Computed values

DFT (PBE) gives BaSrTi₂O₆ (barium strontium titanium oxide) in Fm3̄m, No. 225 (-1.6% uniaxial strain along [001]) a volumetric mass density of 5.510 g/cm³, a mean nearest-neighbour (NN) spacing of 2.145 Å, a minimum distance from O to its nearest neighbors of 1.961 Å, a maximum first-shell bond length around oxygen of 2.001 Å and a mean strain normal to the load axis of 0.421 %.
DFT (PBE) predicts that Sc₃In₂N₅ (scandium indium nitride) in R3̄m, No. 166 has a static k value of 50.6.
DFT (PBEsol) gives Ca₃CdO₄ (calcium cadmium oxide) in Cmmm, No. 65 (-0.5% uniaxial strain along [100]) a maximum first-shell bond length around calcium of 2.381 Å and a mean strain normal to the load axis of 0.131 %.
PBE+U predicts that La₃NiMnO₈ (lanthanum nickel manganese oxide) in Cmcm, No. 63 has a calculated lowest unoccupied minus highest occupied band energy on the Brillouin-zone sampling grid (can exceed the band gap, 0 if smaller than 0.1 eV) of 0.92 eV.
revPBE gives NaCl-type LaP (remark: doubtful) a density of electronic states g(E) within roughly 0.2 eV on either side of the Fermi level of 0.073 states/eV per atom.
MACE-MPA-0 (machine-learned potential) predicts that PdAuPb₄Sb₄ (palladium gold lead antimonide) in C222, No. 21 (remark: without LO-TO splitting) has a top zone-centre optical mode of 108 cm^-1.
DFT (LDA) predicts that HfMoS₄ (hafnium molybdenum sulfide) in P6̄m2, No. 187 (remark: doubtful) has a density of electronic states g(E) within roughly 0.2 eV on either side of the Fermi level of 0.147 states/eV per atom.
rigid-ion Morse (force field) predicts that SnSi₃O₈ in Cmmm, No. 65 (-0.8% uniaxial strain along [001]) has a volume per atom of 9.2 Å³ per atom.
PET-OMat-S (machine-learned potential) predicts that intermetallic MoMn₃Zn₄ in P4/mmm, No. 123 has a volume per atom of 14.1 Å³ per atom.
DFT (PBEsol) predicts that Ti₂VMoSi₄ (titanium vanadium molybdenum silicide) in Pmm2, No. 25 has a density of electronic states g(E) within roughly 0.2 eV on either side of the Fermi level of 0.608 states/eV per atom.
DFT (PBEsol) predicts that In₂GaN₃ (indium gallium nitride) in P3m1, No. 156 has a formation energy per atom of -0.12 eV atom⁻¹.
DFT (PBEsol) predicts that Ga2AsSb in P3m1 (on the lattice of Al2AsSb) has a mean nearest-neighbour (NN) spacing of 2.520 Å and an avg. NN distance at the Ga site (4 neighbors) of 2.568 Å.
DFT (PBEsol) predicts that Cu₃Mg₂CdSb₄ (copper magnesium cadmium antimonide) in P4̄2m, No. 111 (at 4 GPa) has a density of electronic states g(E) within roughly 0.2 eV on either side of the Fermi level of 0.357 states/eV per atom.
DFT (r2SCAN) gives GeSi₃O₈ in C2, No. 5 (+1.6% uniaxial strain along [010], other dimensions held) an electron band mass of 0.58 m_e.
DFT (r2SCAN) gives NbSi₇C₈ in P3m1, No. 156 (remark: doubtful: it includes the strain energy of another functional's geometry) a formation energy per atom of -0.22 eV atom⁻¹.
DFT (PBE) gives alpha-NaAlO2 in R-3m (-1.2% biaxial strain in the (0001) plane) a volume per atom of 9.6 Å³ per atom.
PET-OMat-S (machine-learned potential) gives intermetallic AgCu₄CoSn₂ in R3m, No. 160 a formation energy per atom of 0.10 eV atom⁻¹.
DFT (PBE) predicts that B₂Te₅ in I4/m, No. 87 has a minimum optical phonon frequency ω_min at the Γ point (imaginary modes negative) of 85.12 cm^-1.
DFT (PBE) predicts that a free-standing 2D crystal of SnSb₂Te₄ (-0.8% biaxial strain in its plane) has a valence band maximum below the vacuum level of 4.84 eV.
WC predicts that CaAl₂C₂ (calcium aluminum carbide) in P2/m, No. 10 has a minimum optical phonon frequency ω_min at the Γ point (imaginary modes negative) of 158.5 cm^-1.
vdW-DF-C09 predicts that CdMn₃Te₄ (cadmium manganese telluride) in P3̄m1, No. 164 (spins ferromagnetic) has a net magnetization of 1.61 μ_B/atom.
RPBE predicts that ReMoO6 in P4/mmm (remark: doubtful: it includes the strain energy of another functional's geometry) has a formation energy per atom of -1.63 eV atom⁻¹.
PBE+D3(BJ) gives ZrSnS4 in C2/m a volumetric mass density of 4.207 g/cm³, a mean nearest-neighbour (NN) spacing of 2.554 Å, an a-axis lattice constant of 23.66 Å, a unit cell dimension b of 3.638 Å, a unit cell dimension c of 6.393 Å and a conventional unit cell angle β of 104.0 degrees.
MACE-MPA-0 (machine-learned potential) predicts that Nb2MoN3 in Immm has a volume per atom of 11.0 Å³ per atom.
PBE+D3(BJ) gives PbSiP₂ in P3m1, No. 156 a minimum optical phonon frequency ω_min at the Γ point (imaginary modes negative) of 57.14 cm^-1.
r²SCAN+D3(BJ) gives WSeTe in P-6m2 (+0.75% biaxial strain in the (0001) plane) a volume per atom of 23.1 Å³ per atom.
DFT (r2SCAN) gives InAlN₂ (indium aluminum nitride) in P6̄m2, No. 187 an a-axis lattice constant of 3.557 Å, a unit cell dimension c of 4.604 Å, a volumetric mass density of 5.590 g/cm³ and a mean nearest-neighbour (NN) spacing of 2.054 Å.
LAK predicts that Au5Sn in R32 (-0.75% biaxial strain in the (0001) plane) has a density of electronic states g(E) within roughly 0.2 eV on either side of the Fermi level of 0.246 states/eV per atom.
PET-OMat-S (machine-learned potential) predicts that Ti₂Hf₂VN₅ (titanium hafnium vanadium nitride) in I4mm, No. 107 has a minimum optical phonon frequency ω_min at the Γ point (imaginary modes negative) of 81.03 cm^-1.
DFT (PBE) predicts that HfTi3O8 in Cm (-0.5% biaxial strain in the (100) plane) has a volume per atom of 12.8 Å³ per atom.
DFT (PBE) predicts that intermetallic TaNiAl₂ in I4/mmm, No. 139 (at 6 GPa) has a calculated E_gap of 0.00 eV.
DFT (PBE) gives tetra-auricupride (CuAu) (+2% biaxial strain in the (001) plane) a density of electronic states g(E) within roughly 0.2 eV on either side of the Fermi level of 0.314 states/eV per atom and a Fermi velocity averaged over the Fermi surface of 11.45 10⁵ m/s.